Simulation summary

| Formula | Space group | System | Method | Remark | Result |
|---|---|---|---|---|---|
| anion dissociation (RhF₂⁻ → RhF + F⁻, gas phase) | - | - | ωB97M-V//ωB97X-D3(BJ) | not checked against measurements | dissociation energy at 0 K 3.48 eV |
| plasma-free ALD of Ru on Ru(0001) with Ru(CH2=CHCH=CH2)(C6H5C2H5) pulsed first, NH₃ second and H₂ third | - | doses: 10 Pa for 2 s then 100 Pa for 10 s then 100 Pa for 10 s, with 5 s purges, PhEt: ethylbenzene | a mean-field microkinetic model on optB88-vdW//rev-vdW-DF2 (worse than guessing on published processes) | this model missed its lab check; the precursor already loosens a ligand as it lands; the model has no sink for the precursor's carbon, so any that stays limits growth; self-limited growth, with solid C favoured | net Ru gain per ALD cycle at a substrate temperature of 400 °C 1.2 atoms/nm² |
| H-terminated Ge(110) (one H per surface Ge atom) | - | etch step (*Ge)(*GeH)2GeH + HF(g) + H2O(g) → (*Ge)(*GeH)GeHF + *GeH2 + H2O(g) (HF breaking the Ge-Ge chain bond, with H2O as the proton's relay), simulation box with 1.36 nm² in-plane area | HSE06-D3(BJ)//r²SCAN+rVV10 with a ωB97M-V cluster correction | r2SCAN+rVV10 missed its lab check on barriers; a lower path may exist | activation energy from the adsorbed state 2.34 eV; transition state energy ETS referenced to the free reactants 1.70 eV; E(TS) − E(adsorbed products) 1.46 eV |
| rutile TiO₂ codoped with 1 Al_Ti and 1 F_O per 8 f.u. | - | film orientation: (110), in-plane lattice: clamped to MoO₂, space group: P1, configuration: lowest in energy found | r²SCAN+rVV10 | not checked against measurements | ECN of Ti 5.3; maximum atomic displacement of Ti relative to its ideal position 0.27 Å; maximum atomic displacement of O relative to its ideal position 0.11 Å; maximum atomic displacement of F relative to its ideal position 0.09 Å |
| monoclinic HfO2 | P21/c | interstitial C, net spin 1 μB at charge +3 and 0 μB at charge +2, in a metastable form at charge +2 | DD-r²SCAN | one charge is never the lowest (negative U); the host also self-traps holes; such values missed their lab check | PL FWHM (0 K, hole capture, initial charge +2) 0.66 eV |
| fluorine-on-oxygen substitutional defect in amorphous indium-gallium-zinc oxide (In:Ga:Zn molar ratio of 2:1:3) | - | - | DD-PBE0 | a learned potential made the glass; not checked against measurements | O vacancy filling energy standard deviation across sites (½F₂ as the source, initial charge 0, final charge +1, Fermi energy at the CBM) 0.48 eV |
| Si(100)-(2×1) surface made up of H–Si–Si–NH₂ dimers with all NH₂ groups on one side of the row | - | band of the symmetric N-H stretch of NH2 bonded to Si (the higher in wavenumber of 2 such; one mode per cell) at the reacting site after the step N-H* + MoO2Cl2 → N-MoO2Cl* + HCl, computational cell 1.2 nm² in area | rev-vdW-DF2 | the product may have lower forms | average bond length for the stretching mode 1.022 Å |
| wurtzite CdSe | P6₃mc, no. 186 | Ge_Se center | DD-RSH-CAM | - | nearest-neighbour Ge–Se distance, charge state +4 2.53 Å; off-center distance of the Ge dopant, charge state +4 2.23 Å; nearest-neighbour Ge–Se distance, charge state +2 2.51 Å; off-center distance of the Ge dopant, charge state +2 1.98 Å; nearest-neighbour Ge–Cd distance, charge state 0 2.61 Å; off-center distance of the Ge dopant, charge state 0 0.07 Å |
| reaction SiCl* + H* → HCl* + Si* on Si-terminated C49-TiSi2(021) (axes a < c < b) | - | - | RPBE//rev-vdW-DF2 | not checked against measurements | surface reaction energy ΔE, each adsorbate in its own cell 1.36 eV |
| amorphous In-Ga-Zn-O (In:Ga:Zn = 5:1:3) | - | O atom (neighbours Zn at 1.99 Å (which has 4 O), In at 2.18 Å (6 O), In at 2.20 Å (5 O), In at 2.20 Å (5 O); 2.79 Å from the defect) at an O vacancy holding one H (charge +1; as H on metal; the missing O was bonded to 3 In and 1 Zn; nearest metals Zn at 1.8 Å, In at 2.2 Å, In at 2.3 Å, In at 2.5 Å and In at 3.6 Å) | LAK ΔSCF on r²SCAN geometries | not checked against measurements; a learned potential made the glass; without the cell's charged background, about 0.2 eV higher per unit of positive charge | O 1s core-level binding energy shift relative to the O average in the defect-free film -0.10 eV |
| intermediate in the aqueous cleavage of the Si-H bond of SiH2(SiH3)-H (a cluster model of silicon) by HF2⁻ | - | 3 further explicit waters, etchant at 1 mol/L, associative path; at this point: adduct | ωB97M-V/SMD//B3LYP-D4 | - | Wiberg bond order between the central Si and the leaving H 0.91; IAO partial charge of the central Si 0.62 e; IAO charge q(H) of the leaving atom -0.18 e; new-bond Si–F Wiberg index 0.26 |
| the reaction Al(CH3CH(CH2)CH3)(CH3O)* → Al(CH3CH(CH2)CH3)* + CH3O* on Al-terminated Al3Ta(110) | - | - | harmonic transition-state theory on r²SCAN+rVV10//rev-vdW-DF2 | the same calculation in rev-vdW-DF2 missed its lab check on barriers | log10(kf/s⁻¹) at 200 °C 2.7; log10(kf/s⁻¹) at 300 °C 4.3; log10(kf/s⁻¹) at 400 °C 5.5; lg(k_rev/s⁻¹) at 300 °C, site-normalised, unit coverages 10.3 |
| β-Si₃N₄ | - | Mn_Si center, 1 × 10^20 defects per cm^3, each with charge -2 and 5 unpaired electrons, no scattering by free carriers, mean over crystal directions | HSE06 (partly with r²SCAN force constants) + T-matrix and Boltzmann transport | the same calculation in r2SCAN missed its lab check on dopants that give free carriers; the defect's scattering is probably a little low; leaves out scattering by the defect's spin or reorientation; may not be converged in the phonon mesh; this method makes the pure crystal's conductivity far too high | kL (T = 200 K) 105 W/m·K; kL (T = 400 K) 59.0 W/m·K; kL (T = 600 K) 43.3 W/m·K |
| the gas-phase oxidative addition CuCl + CH4 → CuH(CH3)Cl | - | - | ωB97X-D3(BJ) | a species has a lower, rearranged form | interatomic distance of the former C–H bond in the product 3.35 Å; C-H Mayer BO (cleaved bond, product) 0.00; d(Cu–C) of the new bond in the product 2.09 Å; MBO of the newly formed Cu–C bond in the product 0.57; d(Cu–H) of the new bond in the product 1.53 Å; MBO of the newly formed Cu–H bond in the product 0.77 |
| fluorine-on-oxygen substitutional defect in amorphous indium-gallium-zinc oxide (In:Ga:Zn molar ratio of 3:1:1) | - | - | r2SCAN | a learned potential made the glass; not checked against measurements; some sites trap no further electrons; some of its traps are shallow in r2SCAN, and may ionise in a larger cell | SD of the (+1/-1) CTL over sites 0.30 eV |
| wurtzite GaN with 2.08% Mg on the cation sublattice and 2.08% O on the anion sublattice | - | zero external stress, random alloy modelled by one Ga₄₇MgN₄₇O SQS, no domain walls | r²SCAN+rVV10 | - | frozen-ion piezoelectric stress coefficient e33 -0.85 C/m2; e33 (internal-strain contribution) 1.66 C/m2; clamped-ion component C33 of the elastic tensor 458 GPa |
| a 4-layer stack of WS2 in AbA BcB CbC AcA stacking | - | sites lettered from the bottom, anions in capitals | optB86b-vdW | not checked against measurements | difference in mean electrostatic potential at the atomic sites (layer 2 minus layer 1, counted from the bottom) -49.8 mV; difference in mean electrostatic potential at the atomic sites (layer 3 minus layer 2, counted from the bottom) 0.0 mV; difference in mean electrostatic potential at the atomic sites (layer 4 minus layer 3, counted from the bottom) 49.8 mV |
| B2 ScAg | - | r2SCAN-optimized geometry | HSE06 + Boltzmann transport with a constant mean free path | the same calculation in r2SCAN missed its lab check | 295 K ordinary Hall coeff. (low field, − for electrons, + for holes) 0.554 ×10⁻¹⁰ m³/C |
| short-circuited metal-insulator-metal stack (metal: Ta(110), insulator: wurtzite Al₀.₆₇Sc₀.₃₃N(0001)) | - | 8 cation planes thick, ordered alloy with zigzag chains of the rarer cation, bcc Ta strained to fit the film, single domain | r²SCAN+rVV10 | not checked against measurements | mean out-of-plane polar cation–anion off-centring in the bulk material 0.50 Å |
| HNMe2 adsorbed on bare Cu(111) | - | coverage 1.14 per nm², intact | RPA@PBEsol//r²SCAN+rVV10 | this method missed its lab check | ΔE_ads (negative means binding) -0.78 eV |
| gas-phase electron-impact dissociative ionization e + MoBr₄ → MoBr₃⁺ + Br + 2e | - | - | CCSD(T)//ωB97X-D3(BJ) | not checked against measurements | thermochemical onset at 0 K 11.45 eV |
| amorphous In-Zn oxide (In:Zn = 1:2) | - | In atom (bonded to 5 O and 1 H; to 6 O without the defect; 2.16 Å from the defect) at an O vacancy holding one H (charge -1; as H on metal; the missing O was bonded to 4 In; nearest metals In at 1.9 Å, In at 2.2 Å, In at 2.3 Å, In at 2.7 Å and Zn at 2.9 Å) | r2SCAN | not checked against measurements; a learned potential made the glass; it may ionize in a larger cell; metals trap two of the electrons, and in HSE06 such forms are almost never as stable as charge +1; without the cell's charged background, about 0.2 eV higher per unit of positive charge; with the core hole its sign may differ | initial-state indium 1s core-electron binding energy minus its mean value in the film without defects -0.07 eV; In 1s BE shift (initial state only, same atom, defective minus pristine) -0.22 eV |
| electron-impact dissociative attachment of SiBrI₃ gas forming SiBrI₂ and I⁻ | - | - | B2GP-PLYP-D3(BJ)//ωB97X-D3(BJ) | not checked against measurements | thermochemical onset at 0 K -0.07 eV |
| sapphire (Al₂O₃) | - | Ni_Al center, charge +1, atom: O with 1 Ni at 1.88 Å and 3 Al at 1.88 to 2.03 Å, 1.9 Å from the defect | r2SCAN | - | O Bader charge q (ground state) -1.39 e; change in O Bader charge relative to the perfect crystal 0.29 e |